Calculated properties

Sc2RuCd (P4/mmm) by r²SCAN -> volume 19.2 A^3/atom
orthorhombic EuCo$_{5}$P$_{3}$ (Cmcm) by PBE -> magnetic moment per atom 0.00 μB per atom
rhombohedral ScRh$_{2}$Zn$_{5}$ (R$\bar{3}$m) by r²SCAN -> magnetic moment per atom 0.00 μB per atom
rhombohedral Cs$_{4}$Ge$_{3}$Br$_{12}$ (R$\bar{3}$m) by r2SCAN+rVV10 -> volume 33.7 A^3/atom
NaBeF3 (P21/c) by r2SCAN+rVV10 -> crystallographic density D$_{x}$ 2.84 g/cm^3, formation energy with respect to competing phases 11 meV atom⁻¹, cohesive energy per atom 4.88 eV atom⁻¹
monoclinic VP$_{2}$O$_{7}$ (P2$_{1}$) by r2SCAN+U -> computed energy band gap 1.11 eV
tetragonal Ba$_{3}$In$_{2}$S$_{5}$I$_{2}$ (I4/mmm) by r²SCAN -> volume 30.7 A^3/atom
tetragonal Lu$_{2}$Pt$_{2}$Pb (P4/mbm) by r²SCAN -> magnetic moment per atom 0.00 μB per atom